r2SCAN+rVV10 run on α-cristobalite SiO2(101) with 4.9 single silanols per nm², band of the O-H stretch of hydrogen-bonded OH bonded to Hf and Si (one mode per cell) at the reacting site after the step Hf-O-H* + InMe3 → Hf-O-InMe2* + CH4 (earlier: HfCl4 binds at O-H and loses Cl as HCl, then H2O replaces the grafted group's Cl with OH, releasing HCl (three times)), 1.6 nm² cell (remark: such values missed their lab check in r2SCAN+rVV10; the product may have lower forms) finished: vibrational frequency in the harmonic approximation = 3617 cm-1, harmonic frequency ω of the deuterated analog (D for H) = 2632 cm-1
rev-vdW-DF2 run on OH-terminated amorphous HfO2 (6.7 OH nm⁻²), band of the bend of OH bonded to two Hf (the 4th highest in wavenumber of 4 such; one mode per cell) at the reacting site before the step O-H* + HfCl4 → O-HfCl3* + HCl, 1.2 nm² supercell (remark: such values missed their lab check in r2SCAN+rVV10; one small patch, and a learned potential made the glass; less sure, as it couples to atoms that were held) finished: vibrational frequency in the harmonic approximation = 445 cm-1
rev-vdW-DF2 run on Si(001)-(2×1) slab with the remaining surface sites passivated by hydrogen, band of the antisymmetric Ge-H stretch of GeH3 bonded to Si (mixed with the antisymmetric Ge-H stretch of GeH3 bonded to Ge; 2 modes per cell) at the reacting site after the step Ge2H6(g) → GeH3* + GeH3* (at the two atoms of one dimer (bare Si and bare Ge)), 2.4 nm² supercell (remark: the product may have lower forms) finished: ω_harm (intensity-weighted mean) = 2060 cm-1
PBEsol run on OH-terminated amorphous InGaZnO4 (6.9 OH nm⁻²), band of the bend of OH bonded to Ga (the lower in wavenumber of 2 such; one mode per cell) at the reacting site before the step O-H* + TiCl4 → O-TiCl3* + HCl, 1.2 nm² supercell (remark: such values missed their lab check in r2SCAN+rVV10; one small patch, and a learned potential made the glass) finished: vibrational frequency in the harmonic approximation = 814 cm-1
rev-vdW-DF2 run on clean alpha-Al2O3 (0001), band of the torsion of CH3 bonded to Si (mixed with the motion of the slab's own bonds; the higher in wavenumber of 2 such; one mode per cell) at the reacting site after the step SiMe3Cl → SiMe3* + Cl*, 1.4 nm² supercell (remark: such values missed their lab check in r2SCAN+rVV10; other bonds also changed, which the equation doesn't show; the product may have lower forms; less sure, as it couples to atoms that were held) finished: vibrational frequency in the harmonic approximation = 388 cm-1
r2SCAN+rVV10 run on GaN(10-10) slab with a single H adsorbed on every top-layer N and a single NH2 on every top-layer Ga, band of the N-H stretch of hydrogen-bonded NH2 bonded to Ga (one mode per cell) at the reacting site after the step N-H* + HfCl4 → N-HfCl3* + HCl, 1.0 nm² supercell (remark: the product may have lower forms) finished: vibrational frequency in the harmonic approximation = 3280 cm-1, harmonic frequency ω of the deuterated analog (D for H) = 2385 cm-1
PBEsol at r2SCAN's lattice run on ordered Hf0.5Zr0.5O2 [Pc, no. 7], W–H defect pair (W_Hf–H_i), polar orthorhombic phase, Hf and Zr in alternate (001) planes, charge -2, C1 symmetry, local vibrational mode: the 3rd highest of 3 (remark: may lie within the host's longitudinal optical band) finished: vibrational frequency in the harmonic approximation = 768 cm-1
PBEsol at r2SCAN's lattice run on zincblende gallium arsenide, As–B defect pair (As_Ga–B_Ga), charge +2, Cs symmetry, local vibrational mode: the 2nd highest of 3 finished: harmonic vibrational frequency (64-site supercell, single k-point) = 516 cm-1
PBEsol run on pristine Rh(111), band of the symmetric C-H stretch of CH3 bonded to Al (one mode per cell) at the reacting site after the step AlMe3 → AlMe2* + Me*, 1.0 nm² supercell (remark: such values missed their lab check in r2SCAN+rVV10; the product may have lower forms) finished: vibrational frequency in the harmonic approximation = 2946 cm-1
PBEsol run on pristine W(110), band of the in-plane vibration of H bonded to three W (mixed with the up-and-down vibration of H bonded to three W; the higher in wavenumber of 2 such; one mode per cell) at the reacting site after the step aniline → NHPh* + H* (aniline dissociates at a bond to H), 1.1 nm² supercell (remark: such values missed their lab check in r2SCAN+rVV10; the product may have lower forms) finished: vibrational frequency in the harmonic approximation = 880 cm-1
rev-vdW-DF2 run on adsorbate-free monoclinic WO3(001), band of the antisymmetric Mo-O stretch of O bonded to Mo and W (mixed with the W-O stretch of O bonded to Mo and W; one mode per cell) at the reacting site after the step MoO2Cl2 → MoO2Cl* + Cl*, 1.1 nm² supercell (remark: such values missed their lab check in r2SCAN+rVV10; the product may have lower forms; less sure, as it couples to atoms that were held) finished: vibrational frequency in the harmonic approximation = 769 cm-1
RPBE run on 2H-molybdenum disulfide [P6_3/mmc, no. 194], N–W defect pair (N_S–W_Mo), 2H polytype, at the measured lattice, charge -1, Cs symmetry, local vibrational mode: the 2nd highest of 4 finished: vibrational frequency in the harmonic approximation = 549 cm-1
RPBE at r2SCAN's lattice run on monoclinic zirconia [P2_1/c, no. 14], Si–Si defect pair (Si_Zr–Si_Zr), charge +1, C1 symmetry, local vibrational mode: the highest of 3, mainly a stretch of O-Si (remark: its lab check passed, but had no case like this) finished: harmonic vibrational frequency (72-site supercell, single k-point) = 894 cm-1
rev-vdW-DF2 run on p(2×2)-O on Ir(111) at a quarter monolayer in fcc hollows, band of the bend of CH bonded to two C and Ru (mixed with the bend of CH bonded to two C and Ir; the 3rd highest in wavenumber of 6 such; 3 modes per cell) at the reacting site after the step RuCp2 → Ru(C5H5)* + C5H5*, 1.0 nm² supercell (remark: such values missed their lab check in r2SCAN+rVV10; the product may have lower forms) finished: ω_harm (intensity-weighted mean) = 1035 cm-1
PBEsol run on pristine Mo(110), band of the skeletal bend at N bonded to two C and two Mo (the higher in wavenumber of 2 such; one mode per cell) at the reacting site after the step NMe2* → MeN=CH2* + H* (earlier: NMe2 is adsorbed alone), 1.1 nm² supercell (remark: such values missed their lab check in r2SCAN+rVV10; the product may have lower forms) finished: vibrational frequency in the harmonic approximation = 519 cm-1
PBEsol run on pristine Ru(0001), band of the antisymmetric C-H stretch of CH3 bonded to C (3 modes per cell) at the reacting site after the step AlMe2(OiPr) → AlMe(OiPr)* + Me*, 1.0 nm² supercell (remark: such values missed their lab check in r2SCAN+rVV10; the product may have lower forms) finished: ω_harm (intensity-weighted mean) = 3041 cm-1
r2SCAN run on zincblende aluminum arsenide [F-43m, no. 216], C–Te defect pair (C_As–Te_As), charge 0, Cs symmetry, local vibrational mode: the 3rd highest of 13 found about its light atoms, mainly a stretch of Al-C (remark: further local modes may be missing) finished: vibrational frequency in the harmonic approximation = 607 cm-1, harmonic vibrational frequency (64-site supercell, single k-point) = 609 cm-1, harmonic frequency with ¹³C substituted for ¹²C at the defect C atom = 587 cm-1
r2SCAN run on hexagonal La2O3 [P-3m1], Al on La's site next to a vacancy of La, charge -3, C1 but nearly Cs symmetry, local vibrational mode: the 2nd highest of 4 (remark: its lab check passed, but had no case like this) finished: vibrational frequency in the harmonic approximation = 666 cm-1
HSE06 at r2SCAN's lattice run on cuprite (cuprous oxide), Na–H defect pair (Na_Cu–H_i), charge +1, C1 symmetry, local vibrational mode: the 3rd highest of 6, a bend or wag of H across its bond to O (remark: the structure may be metastable in r2SCAN) finished: vibrational frequency in the harmonic approximation = 767 cm-1
HSE06 at r2SCAN's lattice run on wurtzite BeO [P63mc], F on O's site next to interstitial H, charge 0, Cs symmetry, local vibrational mode: the highest of 3, an asymmetric Be-H-Be stretch (remark: rough, as the stretch pulls hard on its neighbours) finished: vibrational frequency in the harmonic approximation = 2439 cm-1
RPBE at r2SCAN's lattice run on α-quartz germanium dioxide, Hf–Si defect pair (Hf_Ge–Si_Ge), charge 0, C1 symmetry, local vibrational mode: the 3rd highest of 9, mainly a stretch of O-Si (remark: its lab check passed, but had no case like this; may lie within the host's longitudinal optical band) finished: vibrational frequency in the harmonic approximation = 957 cm-1
PBEsol run on clean Ge(001)-(2×1) surface, band of the antisymmetric deformation of GeH3 bonded to Ge (2 modes per cell) at the reacting site after the step GeH4(g) → GeH3* + H* (at the two atoms of one dimer (bare Ge and bare Ge)), 2.6 nm² supercell (remark: the product may have lower forms) finished: ω_harm (intensity-weighted mean) = 843 cm-1
PBEsol run on bare Al(111), band of the Mo-F stretch of F bonded to Mo (mixed with the Al-F stretch of F bonded to Al and Mo; one mode per cell) at the reacting site after the step MoF6 → MoF5* + F*, 1.1 nm² cell (remark: such values missed their lab check in r2SCAN+rVV10; the product may have lower forms) finished: vibrational frequency in the harmonic approximation = 627 cm-1
r2SCAN+rVV10 run on amorphous Si3N4 with 4.3 NH2 and 4.3 NH per nm², band of the antisymmetric N-H stretch of NH2 bonded to Si (the higher in wavenumber of 2 such; one mode per cell) at the reacting site before the step N-H* + Hf(NMe2)4 → N-Hf(NMe2)3* + HNMe2, 1.2 nm² cell (remark: such values missed their lab check in r2SCAN+rVV10; one small patch, and a learned potential made the glass) finished: vibrational frequency in the harmonic approximation = 3603 cm-1, anharmonic vibrational frequency in the Morse approximation = 3444 cm-1, harmonic frequency ω of the deuterated analog (D for H) = 2656 cm-1